- V5CN4 (R-3m): MACE-MPA-0 (machine-learned potential) B0 288 GPa
- AlGa5As4Sb2 (P3m1): PET-OMat-S (machine-learned potential) B0 54 GPa